crystal  case  functional  remark  result
a-HfO<sub>2</sub> on a-InGaZnO<sub>4</sub>  Ga atom (bonded to 4 O at 1.93 to 2.12 Å; 1.5 Å from the defect's centre; 1.8 Å into the amorphous InGaZnO4 from the interface) at an O vacancy (charge 0; 0.9 Å into the amorphous InGaZnO4 from the interface) in a stack  PBEsol ΔSCF on HSE06 geometries  atoms' shifts narrowly missed their lab check; one small model of the interface  Ga 2p binding energy shift with respect to the same atom without the defect -0.34 eV; Ga 2p core-level shift in the initial-state approximation, with respect to the same atom in the absence of the defect 0.45 eV; contribution of final-state screening to the gallium 2p XPS shift compared with the same atom without the defect -0.79 eV
amorphous oxide of In and Ga in the atomic ratio 1:2  Ga atom (neighbours O at 1.80, 1.82, 1.90 and 1.99 Å; nearest metal Ga at 2.97 Å; 2.1 Å from the defect) at an O vacancy (charge +2; the missing O was bonded to 1 In and 2 Ga; nearest metals Ga at 2.1 Å, Ga at 2.2 Å, In at 2.9 Å, In at 3.3 Å and Ga at 3.4 Å)  r²SCAN ΔSCF  not checked against measurements; a learned potential made the glass; without the cell's charged background, about 0.2 eV higher per unit of positive charge  Ga 2p chemical shift in binding energy, referenced to the average of all Ga sites in the defect-free film 0.34 eV
amorphous Ga<sub>2</sub>O<sub>3</sub>  Ga atom (neighbours O at 1.82, 1.88 and 1.89 Å; H at 1.54 Å; nearest metal Ga at 2.89 Å; 1.54 Å from the defect) at interstitial H (charge -1; as H on metal; nearest metals Ga at 1.5 Å, Ga at 2.5 Å, Ga at 2.8 Å, Ga at 3.0 Å and Ga at 3.2 Å)  HSE06 ΔSCF on r²SCAN geometries  not checked against measurements; a learned potential made the glass; usually not the lowest form at this charge; includes a lasting rearrangement of the glass; without the cell's charged background, about 0.2 eV higher per unit of positive charge  Ga 2p chemical shift in binding energy, referenced to the average of all Ga sites in the defect-free film -0.46 eV
amorphous oxide of Ga and Zn in the atomic ratio 2:1  Ga atom (neighbours O at 1.81, 1.82, 1.84 and 1.86 Å; nearest metal Ga at 3.12 Å), quenched sample no. 8, free of defects  LAK ΔSCF on r²SCAN geometries  not checked against measurements; a learned potential made the glass  Ga 2p chemical shift in binding energy, referenced to the average of all Ga sites in the defect-free film -0.03 eV